According to LC-ωPBE-D3(BJ)/SMD//B3LYP-D4, the wet-etch step in which aqueous F⁻ breaks the Si-O bond of the SiO₂ cluster model SiF₃-OSi(OH)₃ (6 further explicit waters, etchant at 1 mol/L, associative path) (remark: this method missed its lab check) has a Gibbs energy of the fourth intermediate relative to the separated reactants (adduct, 25 °C) of -27.0 kJ/mol, a Gibbs energy of the fifth transition state relative to the separated reactants (Si-O breaks, 25 °C) of -15.1 kJ/mol and a Gibbs energy of the product complex relative to the separated reactants (25 °C) of -32.9 kJ/mol.

At the ωB97M-V/C-PCM//B3LYP-D4 level, the aqueous cleavage of the Si-N bond of Si(NH2)2(OH)-NH2 (a cluster model of silicon nitride) by F⁻ (3 further explicit waters, etchant at 1 mol/L, associative path) (remark: this method missed its lab check) shows a Gibbs energy of the fourth intermediate relative to the separated reactants (adduct, 25 °C) of 37.2 kJ/mol and a Gibbs energy of the fifth intermediate relative to the separated reactants (adduct, 25 °C) of 37.7 kJ/mol.

According to PBE0-D3(BJ)/SMD//B3LYP-D4, the aqueous cleavage of the Ge-O bond of Ge(OH)F2-OGe(OH)3 (a cluster model of GeO2) by H3PO4 (3 further explicit waters, etchant at 1 mol/L, associative path) (remark: this method missed its lab check) has a Gibbs energy of the fourth intermediate relative to the separated reactants (adduct, 25 °C) of -3.2 kJ/mol.

At the ωB97M-V/SMD//B3LYP-D4 level, Si nitride Si-N scission by H₃PO₄ (Si(NH₂)₂(OH)-NHSiH₃ cluster, aqueous phase) (4 further explicit waters, etchant at 1 mol/L, associative path) (remark: this method missed its lab check) shows a Gibbs energy of the fourth intermediate relative to the separated reactants (adduct, 25 °C) of -43.2 kJ/mol, a Gibbs energy of the fifth transition state relative to the separated reactants (2 H transfers, 25 °C) of -25.5 kJ/mol, a Gibbs energy of the fifth intermediate relative to the separated reactants (adduct, 25 °C) of -77.0 kJ/mol, a Gibbs energy of the sixth transition state relative to the separated reactants (Si-N breaks, 25 °C) of -51.9 kJ/mol and a Gibbs energy of the product complex relative to the separated reactants (25 °C) of -98.0 kJ/mol.